{"compound": "MgZn2WP4", "space_group": "I-42m", "method": "SOGGA11", "theoretical E_gap [eV]": 0.00}
{"compound": "Pt₃Ni₂", "space_group": "C2/m", "method": "DFT-PBEsol", "remark": "without LO-TO splitting", "maximum zone-center phonon frequency (no LO-TO splitting) [1/cm]": 223}
{"compound": "YLa", "space_group": "P6̄m2", "method": "DFT (LDA)", "ΔH_f [eV atom⁻¹]": 0.05}
{"compound": "LaAlSe₂", "space_group": "Pmn2₁", "method": "HISS", "frequency of the lowest Γ-point optical mode (negative values denote imaginary frequencies) [1/cm]": 62.64}
{"compound": "NbVMo2Se8", "space_group": "Pmm2", "method": "rVV10", "bulk modulus [GPa]": 47}
{"compound": "In₂GaN₃", "space_group": "P3̄m1", "system": "at 10 GPa", "method": "DFT-HSE06", "theoretical E_gap [eV]": 1.91}
{"compound": "Ni₂AuCd", "space_group": "P4/mmm", "system": "+0.5% [100] uniaxial strain", "method": "WC", "density of electronic states g(E) within roughly 0.2 eV on either side of the Fermi level [states/eV per atom]": 0.996, "mean magnitude of the group velocity on the Fermi surface [10⁵ m/s]": 2.844}
{"compound": "Ti₂MoRuN₂", "space_group": "Imm2", "method": "DFT-r2SCAN", "unit-cell parameter a [Å]": 4.170, "unit cell dimension b [Å]": 4.208, "cell parameter along the c axis [Å]": 8.085, "D_calc [g/cm^3]": 7.509, "mean NN distance [Å]": 2.035, "average distance between Ti and its 3 nearest neighbours [Å]": 2.071}
{"compound": "KLi₂As", "space_group": "R3̄m", "method": "PBEsol+D3", "remark": "doubtful: it includes the strain energy of another functional's geometry", "ΔH_f [eV atom⁻¹]": -0.59}
{"compound": "Cd₆SeTe₅", "space_group": "R3", "method": "DD-PBE0", "theoretical E_gap [eV]": 1.37}
{"compound": "Ta₂CrRu", "space_group": "P4/mmm", "method": "HISS", "density of electronic states g(E) within roughly 0.2 eV on either side of the Fermi level [states/eV per atom]": 0.170, "mean magnitude of the group velocity on the Fermi surface [10⁵ m/s]": 6.172}
{"compound": "CsBiSeTe", "space_group": "R3m", "method": "DFT-PBEsol", "remark": "doubtful", "hole effective mass m_h* harmonically averaged over directions [m_0]": 0.578}
{"compound": "AuSn₂", "space_group": "Pnnm", "system": "under biaxial strain of +1.5% in the (010) plane", "method": "DFT-HSE06", "frequency of the lowest Γ-point optical mode (negative values denote imaginary frequencies) [1/cm]": 43.14}
{"compound": "Nb₃N₂", "space_group": "R3̄c", "method": "DFT-HSE06", "density of electronic states g(E) within roughly 0.2 eV on either side of the Fermi level [states/eV per atom]": 0.391}
{"compound": "LiCu₂Ni", "space_group": "P4/mmm", "method": "PBEsol+SOC", "density of electronic states g(E) within roughly 0.4 eV on either side of the Fermi level [states/eV per atom]": 0.529}
{"compound": "In₃Te₄", "space_group": "R3̄m", "system": "under biaxial strain of -0.5% in the (0001) plane", "method": "DFT (LDA)", "cell volume per atom [Å^3/atom]": 29.4}